Calculated properties

formula	symmetry	method	remark	energy relative to the composition-weighted average of ZnO and CuO in their Fm-3m forms [meV atom⁻¹]
CuO4Zn3	Pm-3m	RPA@r2SCAN	doubtful: it includes the strain energy of another functional's geometry	13.04